Computed values

O5Sr2Zn3 [Immm] | r2SCAN meta-GGA | electron occupation of the 3d subshell per zinc atom: 9.9 | occupied Zn 3d band center relative to the valence band maximum: -5.71 eV | electron occupation of the 2p subshell per oxygen atom: 5.4 | occupied O 2p band center relative to the valence band maximum: -2.88 eV
BiSb2Sc3 [Immm] | r2SCAN+rVV10 | electron occupation of the 5s subshell per antimony atom: 1.6 | Sb 5s-band center vs. EF (occupied states): -9.44 eV | electron occupation of the 5p subshell per antimony atom: 4.0 | Sb 5p-band center vs. EF (occupied states): -2.59 eV
Bi2Pd3Te2 [C2/m] | r2SCAN meta-GGA | electron occupation of the 4d subshell per palladium atom: 9.3 | Pd 4d-band center vs. EF (occupied states): -3.27 eV | electron occupation of the 6s subshell per bismuth atom: 1.9 | Bi 6s-band center vs. EF (occupied states): -11.07 eV | electron occupation of the 6p subshell per bismuth atom: 2.9 | Bi 6p-band center vs. EF (occupied states): -3.34 eV
IrRu5Zr6 [Immm] | r2SCAN meta-GGA | electron occupation of the 4d subshell per zirconium atom: 2.9 | Zr 4d-band center vs. EF (occupied states): -3.21 eV | electron occupation of the 4d subshell per ruthenium atom: 7.4 | Ru 4d-band center vs. EF (occupied states): -2.97 eV | electron occupation of the 5d subshell per iridium atom: 7.9 | Ir 5d-band center vs. EF (occupied states): -3.79 eV
BaBiGePt2 [P2_1/m] | r2SCAN meta-GGA | electron occupation of the 4p subshell per germanium atom: 3.0 | Ge 4p-band center vs. EF (occupied states): -3.66 eV | electron occupation of the 6s subshell per bismuth atom: 1.8 | Bi 6s-band center vs. EF (occupied states): -11.10 eV | electron occupation of the 6p subshell per bismuth atom: 3.4 | Bi 6p-band center vs. EF (occupied states): -3.31 eV
C17H19IN2O [P-1] | r2SCAN+rVV10 | electron occupation of the 2p subshell per carbon atom: 2.8 | occupied C 2p band center relative to the valence band maximum: -5.38 eV | electron occupation of the 1s subshell per hydrogen atom: 0.7 | occupied H 1s band center relative to the valence band maximum: -5.83 eV | electron occupation of the 2p subshell per oxygen atom: 4.6 | occupied O 2p band center relative to the valence band maximum: -3.57 eV
Al2FeLa6 [P-62m] | r2SCAN meta-GGA | electron occupation of the 3p subshell per aluminum atom: 2.2 | Al 3p-band center vs. EF (occupied states): -1.00 eV
GdO16V4Yb3 [C222] | r2SCAN meta-GGA | electron occupation of the 5d subshell per gadolinium atom: 1.1 | occupied Gd 5d band center relative to the valence band maximum: -2.81 eV | electron occupation of the 4f subshell per gadolinium atom: 7.1 | occupied Gd 4f band center relative to the valence band maximum: -1.98 eV | electron occupation of the 5d subshell per ytterbium atom: 1.1 | occupied Yb 5d band center relative to the valence band maximum: -2.91 eV
Ca3PdGa3Si2 [P-62m] | r2SCAN meta-GGA | electron occupation of the 4d subshell per palladium atom: 9.3 | Pd 4d-band center vs. EF (occupied states): -3.16 eV | electron occupation of the 4s subshell per gallium atom: 1.2 | Ga 4s-band center vs. EF (occupied states): -6.35 eV | electron occupation of the 4p subshell per gallium atom: 2.4 | Ga 4p-band center vs. EF (occupied states): -2.93 eV
AgCa3Sn2 [Pnma] | r2SCAN meta-GGA | electron occupation of the 4d subshell per silver atom: 9.8 | Ag 4d-band center vs. EF (occupied states): -4.92 eV | electron occupation of the 5s subshell per tin atom: 1.7 | Sn 5s-band center vs. EF (occupied states): -7.02 eV | electron occupation of the 5p subshell per tin atom: 4.1 | Sn 5p-band center vs. EF (occupied states): -1.50 eV
AgIn3 [P4/mmm] | r2SCAN meta-GGA | electron occupation of the 4d subshell per silver atom: 9.8 | Ag 4d-band center vs. EF (occupied states): -5.26 eV | electron occupation of the 5s subshell per indium atom: 1.3 | In 5s-band center vs. EF (occupied states): -4.79 eV | electron occupation of the 5p subshell per indium atom: 1.9 | In 5p-band center vs. EF (occupied states): -3.61 eV
Ge2O7ThYb [C2] | r2SCAN meta-GGA | electron occupation of the 5f subshell per thorium atom: 0.6 | Th 5f-band center vs. EF (occupied states): -6.18 eV | electron occupation of the 4s subshell per germanium atom: 0.5 | Ge 4s-band center vs. EF (occupied states): -11.34 eV | electron occupation of the 4p subshell per germanium atom: 0.9 | Ge 4p-band center vs. EF (occupied states): -8.32 eV